First-principles data

With r2SCAN+rVV10, we obtain for the reaction O-H* + HfCl4 → O-HfCl3* + HCl at a full inhibitor layer of trimethoxy(phenyl)silane (bound by SiPh(OMe)3 + H* → SiC8H11O2* + CH4O; 2.1 per nm²), less one molecule per cell, on amorphous SiO2 with 4.1 OH/nm² (slab cell with a surface area of 1.45 nm²) (remark: not checked against measurements; one patch of a glass that a learned potential made; the reference layer relaxed to a lower form; the slab has a lower form) a transition-state energy relative to the separated reactants of -0.75 eV, an Ea from the adsorbed state of 0.60 eV, an inhibitor-induced shift in transition-state energy (inhibited minus uninhibited surface, each at its best site) of -0.02 eV, a ΔE_rxn (separated reactants → adsorbed products) of -1.04 eV and a reaction energy between isolated reactants and isolated products of -0.59 eV. With r2SCAN+rVV10, we obtain for scandium replacing gallium paired with a vacancy of nitrogen at the 180-degree domain wall on (10-10) in wurtzite GaN (zigzag inversion domain boundary (IDB*), charge state q = +1, defect at fractional coordinates (0.333, 0.667, 0) and (0.333, 0.667, -0.5) of the non-polar parent cell, one defect per 99 Å² of wall, planar wall motion) (remark: not checked against measurements; uncorrected for its images' field, which can attract the wall) a ΔE‡ of the domain-wall step through the defect, easier direction of 3.090 eV, a domain-wall step barrier through the defect, harder direction of 3.460 eV, a ΔE_barrier for the DW to pass the defect, overall, easier direction of 3.853 eV and a highest overall energy barrier for domain-wall motion past the defect in the harder direction of 3.912 eV. Calculations on the Σ19 (331)[1-10] symmetric tilt grain boundary in fcc Ag with DFT-r2SCAN yield a minimum Ag–Ag separation of 2.75 Å. With transition-state theory on PBE0-D3(BJ), we obtain for the gas-phase reaction CuEt → CuH + C2H4 (remark: not checked against measurements) a log10 k_uni (s⁻¹) in the high-pressure limit at 200 °C of -6.9, a log10 k_uni (s⁻¹) in the high-pressure limit at 300 °C of -3.5 and a log10 k_uni (s⁻¹) in the high-pressure limit at 400 °C of -1.0. Calculations on zinc- and silicon-codoped wurtzite GaN, with 4.17% and 4.17% of cation sites occupied, respectively (fully relaxed, single Ga44Zn2Si2N48 SQS) with r2SCAN+rVV10 yield an average Born effective charge of Ga perpendicular to the c axis of 2.64 e, a mean BEC of Ga along c of 2.77 e, an average Born effective charge of Zn perpendicular to the c axis of 1.86 e, a mean BEC of Zn along c of 2.02 e, an average Born effective charge of Si perpendicular to the c axis of 3.12 e and a mean BEC of Si along c of 3.24 e. Calculations on an antiparallel bilayer of CdBr2 on InSe midway between AbbA BaC and AbbA CbA stacking (sites labeled bottom to top, uppercase for anions and lowercase for cations, strained to the same lattice parameter) with rev-vdW-DF2 in Quantum ESPRESSO on VASP's geometries (remark: not checked against measurements; sensitive to the choice of valence shells) yield an energy with respect to the AbbA BaC stacking configuration of 12.74 meV per unit cell. Calculations on polar orthorhombic (Pca21) ZrO2 with Mg on 3.12% of the cation sites and compensating vacancies on 1.56% of the O sites ((111) film at -2% biaxial strain, one quasi-random Zr31MgO63 cell, uniform polarization reversal through the tetragonal structure) with r2SCAN+rVV10 (remark: this method missed its lab check; probably an upper bound; real films switch at far lower fields) yield an intrinsic Ec from the steepest slope of the path (forward) of 7.5 MV/cm and an intrinsic coercive field from the maximum slope of the switching path, backward of 5.6 MV/cm. Calculations on gaseous SiH3SiHI2 with ωB97X-D3(BJ) yield a μ of 1.24 D.